Simulation summary

## Hf₂Sn [I4/mmm], (001) face, 19.2 Å thick film
r²SCAN results
density of electronic states g(E) within roughly 0.2 eV on either side of the Fermi level: 0.978 states/eV per atom